{"compound": "1,3-cyclohexadiene adsorbed on Cu(111)", "system": "chd: 1,3-cyclohexadiene", "method": "optB88-vdW//rev-vdW-DF2", "remark": "the same calculation in rev-vdW-DF2 missed its lab check on binding energies", "ΔG_ads (harmonic approximation, 200 °C, 10 Pa) [eV]": 0.46, "ΔG_ads (harmonic approximation, 300 °C, 10 Pa) [eV]": 0.70, "ΔG_ads (harmonic approximation, 400 °C, 10 Pa) [eV]": 0.94}
{"compound": "Al0.75Sc0.25N in the wurtzite structure with 2.08% of its cations and 2.08% of its nitrogen atoms removed to form compensating vacancies", "system": "no applied stress, one SQS realization with cell contents Al35Sc12N47, uniformly poled (one domain)", "method": "DFT-HSE06", "stress-form piezoelectric constant (e33) [C/m2]": 2.49, "stress-form piezoelectric constant (e31) [C/m2]": -0.61, "stress-form piezoelectric constant (e15) [C/m2]": -0.22, "piezoelectric modulus e31,f of a laterally clamped film [C/m2]": -2.02}